DFT (r2SCAN) run on CaZnC2O6 in R-3, absolute temperature 300 K finished: frequency below which heat is carried (50%) = 77 cm-1, frequency below which heat is carried (90%) = 195 cm-1
HSE06+SOC run on magnesium chromate (MgCrO4) in Cmcm, electrons finished: Seebeck coefficient at 600 K (doping 1e+18 per cm³) = -763 μV/K, Seebeck coefficient at 600 K (doping 1e+19 per cm³) = -565 μV/K, Seebeck coefficient at 600 K (doping 1e+20 per cm³) = -369 μV/K, Seebeck coefficient at 600 K (doping 1e+21 per cm³) = -188 μV/K
DFT (r2SCAN) run on SrZrSi2O7 in C2, at 600 K finished: frequency below which heat is carried in 100 nm grains (50%) = 112 cm-1, frequency below which heat is carried in 100 nm grains (90%) = 476 cm-1
DFT (r2SCAN) run on scandium tantalate (ScTaO4) in Pnc2 finished: vibrational free energy (50 K) = 70 meV/atom, vibrational free energy (100 K) = 69 meV/atom, vibrational free energy (200 K) = 62 meV/atom, vibrational free energy (298 K) = 47 meV/atom, vibrational free energy (600 K) = -33 meV/atom, vibrational free energy (1000 K) = -194 meV/atom
DFT (r2SCAN) run on rhodium silicide (RhSi) in Pnma (remark: may be too low, without LO-TO splitting) finished: highest phonon frequency = 438 cm-1
DFT (r2SCAN) run on cesium tin fluoride (CsSnF3) in Pnma finished: highest mode slope = -1.8 cm-1/GPa, highest mode Gruneisen parameter = -0.05, least Gruneisen parameter of modes from 50 cm-1 = -0.4, bulk modulus = 14 GPa
r²SCAN and r²SCAN+rVV10 run on BaCu2SiSe3S in P1 finished: static dielectric constant = 13.5
r²SCAN+SOC run on BaO2 in Cmce, electrons finished: highest power factor over relaxation time (300 K) = 10 ×10¹⁰ W/(m K² s), highest power factor over relaxation time (600 K) = 15 ×10¹⁰ W/(m K² s), highest power factor over relaxation time (900 K) = 16 ×10¹⁰ W/(m K² s)
DFT (r2SCAN) run on V2CaK2O7 in P-1 (remark: without LO-TO splitting) finished: highest zone-center phonon frequency = 955 cm⁻¹
r²SCAN+rVV10 run on AgMg2GaTe4 in I-42m finished: mean on site force constant (Ag) = 46 N/m, mean on site force constant (Mg) = 83 N/m, mean on site force constant (Ga) = 127 N/m, mean on site force constant (Te) = 107 N/m
r²SCAN+U run on tetragonal bismuth ferrite finished: percent change of axes for 1 percent of volume (a) = 0.18, percent change of axes for 1 percent of volume (c) = 0.63
r²SCAN+rVV10 and r²SCAN run on cesium dichloroiodide (CsICl2) in R-3m finished: electron Frohlich coupling = 5.17, electron polaron binding = 92 meV, hole Frohlich coupling = 5.56, mean longitudinal polar phonon = 18 meV
r²SCAN and r²SCAN+rVV10 run on SmRbSe2 in R-3m finished: static dielectric constant = 11.9
r²SCAN+rVV10 run on ZnMgTeSe in R3m finished: nearest neighbours (Zn–Se) = 2.46 Å, nearest neighbours (Mg–Se) = 2.58 Å, nearest neighbours (Zn–Te) = 2.63 Å
r²SCAN+rVV10 run on InCdSbTe in R3m, absolute temperature 600 K finished: lattice thermal conductivity within one 100 nm grain (a) = 1.5 W/(m K), lattice thermal conductivity within one 100 nm grain (b) = 1.5 W/(m K), lattice thermal conductivity within one 100 nm grain (c) = 1.3 W/(m K)
r²SCAN+SOC run on Pd3S in Cmcm (remark: The undoped crystal's own electrons and holes change the coefficient by 10 μV/K or more up to 10²¹ per cm³ at 300 K, up to 10²¹ at 600 K and up to 10²¹ at 900 K, and the second set's often at heavier doping and lower temperature too. Those values, of which some even have their sign reversed, hang on the overlap, and on giving electrons and holes the same relaxation time. r2SCAN can close a real gap. HSE06 gives these bands no gap) finished: undoped Seebeck coefficient (c, 300 K) = -7 μV/K, undoped Seebeck coefficient (c, 600 K) = -19 μV/K, undoped Seebeck coefficient (c, 900 K) = -29 μV/K